Calculated properties

According to r2SCAN+D3(BJ)-ATM, Hf substituting for Bi (HfBi) (3-fold site) in smirnite (Bi2TeO5) (1 in 8) has an energy of substitution of -4.97 eV.